DFT results

compound; case; theory; remark; log10[uptake rate on Ru(0001) / uptake rate on Si3N4] at 150 °C; log10[uptake rate on Ru(0001) / uptake rate on Si3N4] at 250 °C; log10[uptake rate on Ru(0001) / uptake rate on Si3N4] at 350 °C
bare Ru(0001) versus amorphous Si3N4 with 4.3 NH2 and 4.3 NH per nm²; "initial uptake of bis(ethylcyclopentadienyl)ruthenium after the inhibitor benzotriazole (100 Pa; a full layer wherever it stays), precursor at 10 Pa"; transition-state theory on r²SCAN+rVV10 (no better than guessing on published processes); "this method missed its lab check on sticking probabilities; first steps on ideal surfaces, not a film's selectivity; one patch of a glass that a learned potential made; the slab has a lower form; this approach missed its lab check on selectivity; uptake on Ru(0001) may be too high; uptake on Si3N4 may be too low"; 74.2; 61.1; 52.1